First-principles data

## Mg5Sc3 [Cmmm], Ta substituting for Sc (14-fold site), 1 in 12
optPBE-vdW results
density of states within about 0.4 eV of the Fermi level: 0.865 states/eV per atom

## antifluorite magnesium germanide [Fm-3m], neutral Cu in an interstitial position, 24-atom host supercell, Ge-rich regime
PET-MAD-S 1.6 (machine-learned potential) results
formation energy: 1.23 eV

## LiMgCu12Al2 [Imm2]
N12 results
computed band gap: 0.00 eV

## Mn4GeS8 [R-3m]
PBEsol results
density of states within about 0.4 eV of the Fermi level: 0.486 states/eV per atom
spin polarisation near the Fermi level: -47.83 %
largest spin moment on one atom: 3.142 μB

## (10-10)-oriented iridium trifluoride surface [R-3c], 5.7 Å thick
PBEsol results
surface energy: 1.38 J/m2

## Cr23C6 [Fm-3m], substitutional S impurity at the C site, 1 of 6 replaced
r2SCAN results
density of states within about 0.4 eV of the Fermi level: 0.831 states/eV per atom

## Zr8C3N5 [Cm], neutral Zr vacancy (site 3 of 8), simulation box of 48 atoms
r²SCAN+rVV10 results
density of states within about 0.4 eV of the Fermi level: 0.209 states/eV per atom

## MgRh6Si4 [P-6m2], neutral Si vacancy (9-fold site), vs. pure elements, 33 atoms/cell
optB86b-vdW results
remark: doubtful: it includes the strain energy of another functional's geometry
formation energy: 4.67 eV

## (010)-oriented ordered PbS0.4Se0.2Te0.4 surface [C2/m], 8.7 Å thick
GAM results
electron affinity: 3.41 eV

## NbTi3O8 [Pmm2], substitutional N impurity at the O site (site 2 of 6), 1 of 16 replaced
r2SCAN results
lattice constant a: 3.836 Å
lattice constant b: 6.059 Å
lattice constant c: 8.998 Å
mean distance from the doped site to its 2 nearest neighbours: 1.775 Å
change in volume per atom: 0.084 %

## RhPt2ZnO6 [Cmmm], substitutional Cu impurity at the Pt site, 1 of 6 replaced
vdW-DF-cx results
remark: doubtful: the k-mesh, or the interpolation on it, may be too coarse
net spin moment of the cell: 0.398 μB
largest spin moment on one atom: 0.197 μB

## La2Pt3Al4Sn [P-4m2], neutral antisite Al on the Pt sublattice (4-fold site), vs. pure elements, 30 atoms/cell
r2SCAN results
formation energy: 1.34 eV